Calculated properties

CeF6NiRb [P-31c, no. 163] by r2SCAN+U => number of 3d electrons per nickel atom in filled states 8.1, barycentre of the filled part of the Ni 3d band referenced to the valence band edge Ev -4.43 eV, number of 2p electrons per fluorine atom in filled states 5.6, barycentre of the filled part of the F 2p band referenced to the valence band edge Ev -5.41 eV
C24H18Cl2N4O2 [P-1, no. 2] by r2SCAN+rVV10 => number of 2p electrons per nitrogen atom in filled states 3.4, barycentre of the filled part of the N 2p band referenced to the valence band edge Ev -5.03 eV, number of 3p electrons per chlorine atom in filled states 5.7, barycentre of the filled part of the Cl 3p band referenced to the valence band edge Ev -0.55 eV